Computed values

orthorhombic ZrNi3Be2(130) surface [Cmmm], nonmagnetic calculation by LDA → surface formation energy 2.62 J m-2
ZnO(10-10) [P6_3mc] on a HfZrO4(101) [P-1] [baddeleyite (-101)] substrate by r2SCAN+rVV10 → interfacial work of separation 1.82 J m-2, closest atomic contact across the interface 2.00 Å, interfacial dipole -0.420 eV
KErTe2(10-14) [R-3m] covered by CdSe(110) [F-43m] by r2SCAN+rVV10 with HSE06 band edges (remark: 4f levels left out) → valence band offset ΔEv (positive if lower in the substrate) -0.829 eV, conduction band offset ΔEc (positive if lower in the substrate) -1.08 eV
W4Mn3Fe5 [P-6m2] by r2SCAN → average volume per atom 12.7 Å³/atom
1L MoS2 in contact with Ni(100) by r2SCAN+rVV10 with HSE06 band edges (remark: this method failed a lab check: a barrier's change between two contacts, against spectra) → electron Schottky barrier 0.806 eV, hole Schottky barrier 1.27 eV
rhombohedral Rh3InSn [R-3m], partner: GaN(10-10) by r2SCAN+rVV10 → r2SCAN+rVV10 work of adhesion to GaN(10−10) 2.22 J m-2
AlP(110) [F-43m] covered by NaCl(100) [Fm-3m], fit 2 by r2SCAN+rVV10 with HSE06 band edges → valence band offset ΔEv (positive if lower in the substrate) -2.73 eV, conduction band offset ΔEc (positive if lower in the substrate) 1.69 eV
tetragonal Cs3LiGe9 [P4] by r2SCAN → magnetization M 0.00 μB/atom
tetragonal In3ClF2 [P4/nmm] by r2SCAN+rVV10 → modulus of rigidity (G) 9 GPa, modulus of elasticity in tension 23 GPa
orthorhombic CdIn3GeN5 [C222_1] by HSE06 → calculated smallest direct band-gap energy Eg,dir 0.89 eV, bandgap calculated with spin–orbit coupling (SOC) 0.87 eV
P3221 SiO2(10-10) on F-43m ZnS(110) by r2SCAN+rVV10 → closest atomic contact across the interface 1.83 Å
Ag(100) [Fm-3m] on a ZnAl2O4(100) [Fd-3m] substrate, fit 3 by r2SCAN+rVV10 → closest atomic contact across the interface 2.27 Å, interfacial dipole -1.76 eV